Ir(CH2CHCH2)3(a) → Ir(CH2CHCH2)2(CH2CCH2)(a) + H(a) on the Ir(111) surface with a preadsorbed oxygen density of 5.0 atoms/nm², supercell area of 1.61 nm²
functional: rev-vdW-DF2
remark: this method missed its lab check on clean surfaces' barriers
reaction barrier measured from the adsorbed reactant: 0.46 eV
ΔE_TS relative to the clean surface (gas-phase reference for both): 0.06 eV

AlN, sulfur–sulfur complex (S_N–S_N), charge -1, spin 1/2, about Cs symmetry, nucleus: Al with 3 N at 1.89 to 1.90 Å and 1 S at 2.25 Å, with the most spin
functional: DD-PBE0 on HSE06 geometries
remark: the isotropic part lacks core polarization
²⁷Al isotropic hyperfine coupling constant: 295 MHz
²⁷Al dipolar hyperfine coupling b (A_∥ = a_iso + 2b): 30.7 MHz

3C-SiC (F-43m) with In on 6.25% of the C sites (3.0×10²¹ cm⁻³), periodic array of neutral dopants, at the undoped r2SCAN lattice, no spin-orbit coupling
functional: LAK on r2SCAN geometries
remark: not checked against measurements; the valence band edge is ill-defined
computed center energy of the second-lowest majority-spin in-gap band relative to E_v: 1.44 eV
computed lower band edge of the next-to-lowest majority-spin impurity band in the gap, above E_V: 1.02 eV
computed top of the second-lowest majority-spin impurity band in the band gap, measured from the valence-band maximum: 1.83 eV
fractional occupancy of the second-lowest impurity band in the band gap, majority spin: 99 %
In weight of the second-lowest majority-spin in-gap impurity band: 32 %
neighbor-atom character around In of the second-lowest in-gap impurity band in the majority-spin channel: 24 %

GaP, platinum interstitial (Pt_i)
functional: DFT (r2SCAN)
remark: the spin is unsure; a lower state may be missing
number of singly occupied orbitals in the +2 charge state: 0.0
number of singly occupied orbitals in the +1 charge state: 1
number of singly occupied orbitals in the 0 charge state: 0.0
Pt local moment for q = +1 (PAW sphere): 0.18 μ_B